{"compound": "KSe8", "space_group": "#139", "method": "AM05", "energy of formation [eV/atom]": -0.11}